perovskite CaTiO3 with 1 Ca replaced by Na and 1 Ti by Nb in a supercell of 8 formula units, one quasi-random cell, stress-free, space group P1, pseudocubic axes a ≤ b ≤ c; r2SCAN+rVV10 (remark: not checked against measurements); a 3.813 angstrom; unit cell parameter b 3.818 angstrom; unit cell parameter c 3.830 angstrom; volume per formula unit 55.76 Å³
zinc blende AlN with Be on 4.17% of the cation sites and Zr on 4.17% of the cation sites, stress-free, one quasi-random Al44Be2Zr2N48 cell; r2SCAN+rVV10 (remark: not checked against measurements); lattice constant a 4.379 angstrom
vacancy-compensated Mg-substituted B1-AlN (dopant cation fraction 6.25%, 2.08% of N sites empty), stress-free, one quasi-random Al45Mg3N47 cell; DFT (LDA) (remark: not checked against measurements); lattice constant a 4.033 angstrom
zinc-blende-type AlN alloyed with Be and Hf at cation fractions of 8.33% and 8.33%, respectively, stress-free, one quasi-random Al40Be4Hf4N48 cell; DFT (LDA) (remark: not checked against measurements); lattice constant a 4.359 angstrom
rock salt Zn0.67Mg0.33O with Ce on 2.08% of the cation sites and compensating vacancies on 2.08% of the cation sites, stress-free, one quasi-random Zn30Mg16CeO48 cell; DFT (LDA) (remark: not checked against measurements); lattice constant a 4.215 angstrom
polar Pca2₁ HfO2 with cation-site Y and anion-site F fractions of 3.12% and 1.56% respectively, stress-free, one quasi-random Hf31YO63F cell; DFT-HSE06 (remark: not checked against measurements); lattice constant a 5.253 angstrom; b-axis lattice parameter 5.044 angstrom; c lattice parameter 5.075 angstrom
w-ZnS:Mg with Mg at 33.3% of cation sites, stress-free, one quasi-random Zn32Mg16S48 cell; DFT (LDA) (remark: not checked against measurements); lattice constant a 3.816 angstrom; c lattice parameter 6.229 angstrom
perovskite-type SrTiO3/BaZrO3 superlattice with (111) interfaces, 1 and 1 cation planes in turn, stress-free, space group I-4, pseudocubic axes a ≤ b ≤ c; r2SCAN+rVV10 (remark: not checked against measurements; its symmetry isn't settled); a 4.042 angstrom; unit cell parameter b 4.042 angstrom; unit cell parameter c 4.061 angstrom; volume per formula unit 66.33 Å³; average bond angle at the anions bridging octahedra 173.3 °
Ca-substituted ZnO in the layered hexagonal phase, kept flat, with Ca at 25% cation-site occupancy, clamped to the wurtzite phase's (0001) plane at +1% biaxial strain, one quasi-random Zn36Ca12O48 cell; DFT (LDA) (remark: not checked against measurements); lattice constant a 3.357 angstrom; c lattice parameter 4.723 angstrom
rock salt GaN with Li on 4.17% of the cation sites and P on 4.17% of the cation sites, stress-free, one quasi-random Ga44Li2P2N48 cell; r2SCAN+rVV10 (remark: not checked against measurements); lattice constant a 4.212 angstrom
zinc blende AlN with Be on 16.7% of the cation sites and Zr on 16.7% of the cation sites, stress-free, one quasi-random Al32Be8Zr8N48 cell; DFT-r2SCAN (remark: not checked against measurements); lattice constant a 4.420 angstrom
zinc-blende-type AlN alloyed with B and Y at cation fractions of 4.17% and 4.17%, respectively, stress-free, one quasi-random Al44B2Y2N48 cell; DFT (LDA) (remark: not checked against measurements); lattice constant a 4.347 angstrom
(Er, Ta) co-doped anatase TiO2 (1 Er_Ti + 1 Ta_Ti in 16 f.u.), lowest arrangement found, stress-free, space group P1, the ideal anatase cell's axes a ≤ b; DFT-PBEsol (remark: not checked against measurements); a 3.799 angstrom; unit cell parameter b 3.800 angstrom; unit cell parameter c 9.730 angstrom; volume per formula unit 35.12 Å³; max(abs(α − 90°), abs(β − 90°), abs(γ − 90°)) 0.2 °
intermetallic LuCu2 (Imma); RPBE; a 4.2979 angstrom; unit-cell parameter b 6.7483 angstrom; unit-cell parameter c 7.3675 angstrom
perovskite SrTiO3 with 1 In and 1 Nb both substituting for Ti per 8 formula units, lowest arrangement found, stress-free, space group P1, pseudocubic axes a ≤ b ≤ c; r2SCAN+rVV10 (remark: not checked against measurements); a 3.941 angstrom; unit cell parameter b 3.942 angstrom; unit cell parameter c 3.942 angstrom; volume per formula unit 61.23 Å³; average bond angle at the anions bridging octahedra 167.1 °; max(abs(α − 90°), abs(β − 90°), abs(γ − 90°)) 0.2 °
Zn0.67Mg0.33O in the NaCl (B1) structure with 12.5% yttrium on the metal sites and compensating metal vacancies on 6.25% of them, stress-free, one quasi-random Zn23Mg16Y6O48 cell; DFT-PBEsol (remark: not checked against measurements); lattice constant a 4.336 angstrom
beryllium and germanium co-doped GaN, hexagonal BN-like polymorph with planarity enforced, 8.33% and 8.33% of cation sites respectively, stress-free, one quasi-random Ga40Be4Ge4N48 cell; DFT-PBEsol (remark: not checked against measurements); lattice constant a 3.257 angstrom; c lattice parameter 4.761 angstrom
zinc-blende-type Al0.75Sc0.25N alloyed with Mg and Si at cation fractions of 4.17% and 4.17%, respectively, stress-free, one quasi-random Al32Sc12Si2Mg2N48 cell; r2SCAN+rVV10 (remark: not checked against measurements); lattice constant a 4.494 angstrom
zinc-blende-type ZnO alloyed with Na and Ga at cation fractions of 4.17% and 4.17%, respectively, stress-free, one quasi-random Zn44Na2Ga2O48 cell; DFT-PBEsol (remark: not checked against measurements); lattice constant a 4.563 angstrom
zinc blende AlN with Zn on 8.33% of the cation sites and Ge on 8.33% of the cation sites, stress-free, one quasi-random Al40Zn4Ge4N48 cell; DFT-PBEsol (remark: not checked against measurements); lattice constant a 4.397 angstrom
polar Pca2₁ phase of HfO2 with 6.25 cat.% Ba and 6.25 cat.% W, stress-free, one quasi-random Hf28Ba2W2O64 cell; r2SCAN+rVV10 (remark: not checked against measurements); lattice constant a 5.266 angstrom; b-axis lattice parameter 5.078 angstrom; c lattice parameter 5.100 angstrom
perovskite CaTiO3 with 4 Sr for Ca and 4 Hf for Ti in 8 formula units, one quasi-random cell, stress-free, space group P1, pseudocubic axes a ≤ b ≤ c; r2SCAN+rVV10 (remark: not checked against measurements); a 3.933 angstrom; unit cell parameter b 3.950 angstrom; unit cell parameter c 3.983 angstrom; volume per formula unit 61.86 Å³
(Be, Sb) co-doped anatase TiO2 (1 Be_Ti + 2 Sb_Ti in 16 f.u.), lowest arrangement found, stress-free, space group P1, the ideal anatase cell's axes a ≤ b; r2SCAN+rVV10 (remark: not checked against measurements); a 3.798 angstrom; unit cell parameter b 3.801 angstrom; unit cell parameter c 9.558 angstrom; volume per formula unit 34.49 Å³; max(abs(α − 90°), abs(β − 90°), abs(γ − 90°)) 0.3 °
zinc blende Al0.67Sc0.33N with Ti on 8.33% of the cation sites and C on 8.33% of the anion sites, stress-free, one quasi-random Al28Sc16Ti4C4N44 cell; r2SCAN+rVV10 (remark: not checked against measurements); lattice constant a 4.564 angstrom